Simulation summary

With LAK on r2SCAN geometries, we obtain for Si3Ge (P-4m2) containing 1.5×10²¹ Al atoms/cm³ in place of 12.5% of the Ge atoms (ordered alloy supercell, periodic charge-neutral doping, pristine r2SCAN lattice constants, SOC not included) (remark: not checked against measurements) a shift on doping of the lowest level into which the conduction band edge splits of 0.131 eV, a spectral weight of the lowest level into which the conduction band edge splits of 90 %, a shift on doping of the second-lowest level into which the conduction band edge splits of 0.425 eV and a spectral weight of the second-lowest level into which the conduction band edge splits of 7 %.
With TASK on r2SCAN+rVV10 geometries, we obtain for 2H-WSe2 (P63/mmc) with Re on 4.17% of the W sites (6.7×10²⁰ cm⁻³) (bulk layered crystal, periodic array of neutral dopants, at the undoped r2SCAN+rVV10 lattice, site symmetry mm2, no spin-orbit coupling) (remark: not checked against measurements; another form is close in energy, and other methods may prefer it) a shift on doping of the lowest level into which the conduction band edge splits (minority spin) of -0.171 eV, a spectral weight of the lowest level into which the conduction band edge splits (minority spin) of 32 %, a shift on doping of the second-lowest level into which the conduction band edge splits (minority spin) of -0.043 eV, a spectral weight of the second-lowest level into which the conduction band edge splits (minority spin) of 9 %, a shift on doping of the third-lowest level into which the conduction band edge splits (minority spin) of 0.022 eV and a spectral weight of the third-lowest level into which the conduction band edge splits (minority spin) of 31 %.
Calculations on 4H-SiC (space group P6₃mc) in which As replaces 2.08% of the Si atoms (1.0×10²¹ cm⁻³) (neutral impurity under periodic boundary conditions, cubic-like (k) site surrounded by 4 C, site-symmetry group 3m, cell held at the undoped r2SCAN lattice, without spin-orbit coupling) with r2SCAN (remark: not checked against measurements; another form is close in energy, and other methods may prefer it) yield a shift on doping of the lowest level into which the conduction band edge splits of -0.115 eV, a spectral weight of the lowest level into which the conduction band edge splits of 23 %, a shift on doping of the second-lowest level into which the conduction band edge splits of -0.045 eV and a spectral weight of the second-lowest level into which the conduction band edge splits of 74 %.
With TASK on r2SCAN geometries, we obtain for 3C-SiC (space group F-43m) doped with 1.8×10²¹ cm⁻³ N occupying 3.7% of the Si sites (regular array of uncharged dopant atoms, r2SCAN-optimized cell of the undoped host, site point group 3m, spin-orbit effects omitted) (remark: not checked against measurements) a shift on doping of the lowest level into which the conduction band edge splits (majority spin) of -0.786 eV, a spectral weight of the lowest level into which the conduction band edge splits (majority spin) of 11 %, a shift on doping of the second-lowest level into which the conduction band edge splits (majority spin) of 0.204 eV and a spectral weight of the second-lowest level into which the conduction band edge splits (majority spin) of 84 %.
With TASK on r2SCAN+rVV10 geometries, we obtain for Ta-doped 2H-WS2 (P63/mmc, 12.5% of W sites substituted, 2.3×10²¹ cm⁻³) (ordered uncharged dopants in a bulk layered crystal, r2SCAN+rVV10-optimized lattice of the undoped material, spin-orbit effects ignored) (remark: not checked against measurements) a shift on doping of the lowest level into which the conduction band edge splits of 0.078 eV, a spectral weight of the lowest level into which the conduction band edge splits of 65 %, a shift on doping of the second-lowest level into which the conduction band edge splits of 0.146 eV and a spectral weight of the second-lowest level into which the conduction band edge splits of 24 %.
With TASK on r2SCAN geometries, we obtain for C-doped Ge (Fd-3m, 3.4×10²⁰ cm⁻³, 0.781 at.% substitutional C) (non-SOC calculation, ordered array of neutral impurities, host at its undoped r2SCAN lattice constants, conduction band edge defined at L) (remark: not checked against measurements) a shift on doping of the lowest level into which the conduction band edge splits of -0.522 eV, a spectral weight of the lowest level into which the conduction band edge splits of 7 %, a shift on doping of the second-lowest level into which the conduction band edge splits of -0.030 eV and a spectral weight of the second-lowest level into which the conduction band edge splits of 83 %.
With r2SCAN, we obtain for As-substituted 3C-SiC (F-43m, 1.56% of the C sublattice, dopant concentration 7.6×10²⁰ cm⁻³) (regularly spaced neutral dopants, constrained to the pristine r2SCAN cell, no SO coupling) (remark: not checked against measurements) a shift on doping of the lowest level into which the conduction band edge splits of -0.215 eV, a spectral weight of the lowest level into which the conduction band edge splits of 33 %, a shift on doping of the second-lowest level into which the conduction band edge splits of 0.013 eV and a spectral weight of the second-lowest level into which the conduction band edge splits of 66 %.
Calculations on Al-substituted 3C-SiC (F-43m, 0.926% of the C sublattice, dopant concentration 4.5×10²⁰ cm⁻³) (regularly spaced neutral dopants, constrained to the pristine r2SCAN cell, no SO coupling) with r2SCAN (remark: not checked against measurements) yield a shift on doping of the lowest level into which the conduction band edge splits (minority spin) of -0.015 eV, a spectral weight of the lowest level into which the conduction band edge splits (minority spin) of 32 %, a shift on doping of the second-lowest level into which the conduction band edge splits (minority spin) of 0.028 eV and a spectral weight of the second-lowest level into which the conduction band edge splits (minority spin) of 66 %.
Calculations on Si (Fd-3m) with Te on 0.781% of the Si sites (3.9×10²⁰ cm⁻³) (periodic array of neutral dopants, at the undoped r2SCAN lattice, no spin-orbit coupling) with HSE06 on r2SCAN geometries (remark: not checked against measurements) yield a shift on doping of the lowest level into which the conduction band edge splits of -0.141 eV, a spectral weight of the lowest level into which the conduction band edge splits of 80 %, a shift on doping of the second-lowest level into which the conduction band edge splits of 0.300 eV and a spectral weight of the second-lowest level into which the conduction band edge splits of 11 %.
With HSE06 on r2SCAN geometries, we obtain for 4H-SiC (space group P6₃mc) in which Al replaces 6.25% of the Si atoms (3.0×10²¹ cm⁻³) (ordered array of neutral impurities on hexagonal (h) sites, 4 nearest-neighbor C, pure host's r2SCAN lattice, local symmetry 3m, spin-orbit coupling neglected) (remark: not checked against measurements; another form is close in energy, and other methods may prefer it) a shift on doping of the lowest level into which the conduction band edge splits of 0.086 eV, a spectral weight of the lowest level into which the conduction band edge splits of 80 %, a shift on doping of the second-lowest level into which the conduction band edge splits of 0.289 eV and a spectral weight of the second-lowest level into which the conduction band edge splits of 14 %.
With LAK on r2SCAN geometries, we obtain for GaAs (space group F-43m) doped with O to 1.4×10²¹ cm⁻³ (6.25% substitution of As) (regularly spaced neutral dopants, constrained to the pristine r2SCAN cell, no SO coupling) (remark: not checked against measurements; its carriers are neither clearly free nor bound; the conduction band edge is ill-defined) a shift on doping of the lowest level into which the conduction band edge splits of -1.287 eV, a spectral weight of the lowest level into which the conduction band edge splits of 52 %, a shift on doping of the second-lowest level into which the conduction band edge splits of 0.719 eV, a spectral weight of the second-lowest level into which the conduction band edge splits of 28 %, a shift on doping of the third-lowest level into which the conduction band edge splits of 1.188 eV and a spectral weight of the third-lowest level into which the conduction band edge splits of 15 %.
Calculations on 4H-SiC (P63mc) with Te on 2.78% of the Si sites (1.3×10²¹ cm⁻³) (periodic array of neutral dopants, site beside 4 C (quasi-cubic), at the undoped r2SCAN lattice, site symmetry m, no spin-orbit coupling) with TASK on r2SCAN geometries (remark: not checked against measurements; another form is close in energy, and other methods may prefer it; the conduction band edge is ill-defined) yield a shift on doping of the lowest level into which the conduction band edge splits of -1.008 eV, a spectral weight of the lowest level into which the conduction band edge splits of 35 %, a shift on doping of the second-lowest level into which the conduction band edge splits of 0.239 eV and a spectral weight of the second-lowest level into which the conduction band edge splits of 53 %.
Calculations on Bi-doped Ge (Fd-3m, 6.8×10²⁰ cm⁻³, 1.56 at.% substitutional Bi) (non-SOC calculation, ordered array of neutral impurities, host at its undoped r2SCAN lattice constants, conduction band edge defined at L) with LAK on r2SCAN geometries (remark: not checked against measurements) yield a shift on doping of the lowest level into which the conduction band edge splits of -0.267 eV, a spectral weight of the lowest level into which the conduction band edge splits of 19 %, a shift on doping of the second-lowest level into which the conduction band edge splits of -0.034 eV and a spectral weight of the second-lowest level into which the conduction band edge splits of 75 %.
With LAK on r2SCAN geometries, we obtain for 4H-SiC:Te (P63mc, 1.56% of Si sites, [Te] = 7.6×10²⁰ cm⁻³) (ordered array of neutral impurities on hexagonal (h) sites, 4 nearest-neighbor C, pure host's r2SCAN lattice, local symmetry 3m, spin-orbit coupling neglected) (remark: not checked against measurements; another form is close in energy, and other methods may prefer it) a shift on doping of the lowest level into which the conduction band edge splits of -1.260 eV, a spectral weight of the lowest level into which the conduction band edge splits of 9 %, a shift on doping of the second-lowest level into which the conduction band edge splits of -0.042 eV, a spectral weight of the second-lowest level into which the conduction band edge splits of 65 %, a shift on doping of the third-lowest level into which the conduction band edge splits of 0.046 eV and a spectral weight of the third-lowest level into which the conduction band edge splits of 19 %.
Calculations on 4H-SiC (P63mc) with Ge on 2.78% of the C sites (1.3×10²¹ cm⁻³) (periodic array of neutral dopants, site beside 4 Si (quasi-cubic), at the undoped r2SCAN lattice, site symmetry 3m, no spin-orbit coupling) with LAK on r2SCAN geometries (remark: not checked against measurements; another form is close in energy, and other methods may prefer it) yield a shift on doping of the lowest level into which the conduction band edge splits of -0.005 eV, a spectral weight of the lowest level into which the conduction band edge splits of 88 %, a shift on doping of the second-lowest level into which the conduction band edge splits of 0.100 eV and a spectral weight of the second-lowest level into which the conduction band edge splits of 9 %.
With LAK on r2SCAN geometries, we obtain for monoclinic Ga2O3 (β phase, C2/m) with a substitutional Sb density of 6.3×10²⁰/cm³ (1.67% of the Ga lattice sites) (periodic supercell, dopant charge state q = 0, site next to 6 O, undoped r2SCAN cell parameters, site point group m, SOC not included) (remark: not checked against measurements; another form is close in energy, and other methods may prefer it; the conduction band edge is ill-defined) a shift on doping of the lowest level into which the conduction band edge splits of -0.972 eV, a spectral weight of the lowest level into which the conduction band edge splits of 29 %, a shift on doping of the second-lowest level into which the conduction band edge splits of 0.286 eV and a spectral weight of the second-lowest level into which the conduction band edge splits of 70 %.
Calculations on 3C-SiC (space group F-43m) doped with 1.5×10²¹ cm⁻³ N occupying 3.12% of the Si sites (regular array of uncharged dopant atoms, r2SCAN-optimized cell of the undoped host, site point group 3m, spin-orbit effects omitted) with TASK on r2SCAN geometries (remark: not checked against measurements) yield a shift on doping of the lowest level into which the conduction band edge splits (minority spin) of -0.130 eV, a spectral weight of the lowest level into which the conduction band edge splits (minority spin) of 20 %, a shift on doping of the second-lowest level into which the conduction band edge splits (minority spin) of 0.158 eV, a spectral weight of the second-lowest level into which the conduction band edge splits (minority spin) of 65 %, a shift on doping of the third-lowest level into which the conduction band edge splits (minority spin) of 0.377 eV and a spectral weight of the third-lowest level into which the conduction band edge splits (minority spin) of 10 %.
With HSE06 on r2SCAN geometries, we obtain for 4H-SiC (space group P6₃mc) in which Sb replaces 6.25% of the Si atoms (3.0×10²¹ cm⁻³) (neutral impurity under periodic boundary conditions, cubic-like (k) site surrounded by 4 C, site-symmetry group 3m, cell held at the undoped r2SCAN lattice, without spin-orbit coupling) (remark: not checked against measurements; another form is close in energy, and other methods may prefer it) a shift on doping of the lowest level into which the conduction band edge splits of -0.319 eV, a spectral weight of the lowest level into which the conduction band edge splits of 77 %, a shift on doping of the second-lowest level into which the conduction band edge splits of -0.154 eV, a spectral weight of the second-lowest level into which the conduction band edge splits of 8 %, a shift on doping of the third-lowest level into which the conduction band edge splits of -0.047 eV and a spectral weight of the third-lowest level into which the conduction band edge splits of 12 %.
With r2SCAN, we obtain for Te-doped Ge (Fd-3m, 6.8×10²⁰ cm⁻³, 1.56 at.% substitutional Te) (non-SOC calculation, ordered array of neutral impurities, host at its undoped r2SCAN lattice constants, conduction band edge defined at L) (remark: not checked against measurements) a shift on doping of the lowest level into which the conduction band edge splits of -0.389 eV, a spectral weight of the lowest level into which the conduction band edge splits of 17 %, a shift on doping of the second-lowest level into which the conduction band edge splits of -0.051 eV and a spectral weight of the second-lowest level into which the conduction band edge splits of 74 %.
Calculations on GaAs (F-43m) at a substitutional Sn doping level of 8.1×10²⁰ cm⁻³ (Ga-site dopant fraction x = 3.7%) (regularly spaced neutral dopants, constrained to the pristine r2SCAN cell, no SO coupling) with LAK on r2SCAN geometries (remark: not checked against measurements) yield a shift on doping of the lowest level into which the conduction band edge splits of -0.101 eV, a spectral weight of the lowest level into which the conduction band edge splits of 88 %, a shift on doping of the second-lowest level into which the conduction band edge splits of 0.196 eV and a spectral weight of the second-lowest level into which the conduction band edge splits of 12 %.
With HSE06 on r2SCAN geometries, we obtain for SiGe (space group F-43m) doped with N to 1.5×10²¹ cm⁻³ (6.25% substitution of Ge) (ordered alloy at its undoped r2SCAN lattice constants, regularly spaced neutral dopants with local 3m symmetry, without spin-orbit effects) (remark: not checked against measurements; another form is close in energy, and other methods may prefer it) a shift on doping of the lowest level into which the conduction band edge splits (minority spin) of -0.190 eV, a spectral weight of the lowest level into which the conduction band edge splits (minority spin) of 52 %, a shift on doping of the second-lowest level into which the conduction band edge splits (minority spin) of 0.227 eV and a spectral weight of the second-lowest level into which the conduction band edge splits (minority spin) of 31 %.
With r2SCAN, we obtain for 3C-SiC (space group F-43m) doped with 3.0×10²¹ cm⁻³ In occupying 6.25% of the C sites (regularly spaced neutral dopants, constrained to the pristine r2SCAN cell, no SO coupling) (remark: not checked against measurements; the conduction band edge is ill-defined) a shift on doping of the lowest level into which the conduction band edge splits of -0.601 eV, a spectral weight of the lowest level into which the conduction band edge splits of 26 %, a shift on doping of the second-lowest level into which the conduction band edge splits of 0.345 eV and a spectral weight of the second-lowest level into which the conduction band edge splits of 63 %.
Calculations on InP (space group F-43m) doped with C to 1.2×10²¹ cm⁻³ (6.25% substitution of In) (periodic array of neutral dopants, at the undoped r2SCAN+rVV10 lattice, site symmetry 3m, no spin-orbit coupling) with TASK on r2SCAN geometries (remark: not checked against measurements; another form is close in energy, and other methods may prefer it; the conduction band edge is ill-defined) yield a shift on doping of the lowest level into which the conduction band edge splits (minority spin) of -0.623 eV, a spectral weight of the lowest level into which the conduction band edge splits (minority spin) of 32 %, a shift on doping of the second-lowest level into which the conduction band edge splits (minority spin) of -0.328 eV, a spectral weight of the second-lowest level into which the conduction band edge splits (minority spin) of 34 %, a shift on doping of the third-lowest level into which the conduction band edge splits (minority spin) of 1.054 eV and a spectral weight of the third-lowest level into which the conduction band edge splits (minority spin) of 23 %.
Calculations on 4H-SiC (space group P6₃mc) in which As replaces 2.08% of the C atoms (1.0×10²¹ cm⁻³) (ordered array of neutral impurities on hexagonal (h) sites, 4 nearest-neighbor Si, pure host's r2SCAN lattice, local symmetry 3m, spin-orbit coupling neglected) with HSE06 on r2SCAN geometries (remark: not checked against measurements; another form is close in energy, and other methods may prefer it) yield a shift on doping of the lowest level into which the conduction band edge splits of -0.402 eV, a spectral weight of the lowest level into which the conduction band edge splits of 24 %, a shift on doping of the second-lowest level into which the conduction band edge splits of -0.089 eV, a spectral weight of the second-lowest level into which the conduction band edge splits of 8 %, a shift on doping of the third-lowest level into which the conduction band edge splits of -0.011 eV and a spectral weight of the third-lowest level into which the conduction band edge splits of 66 %.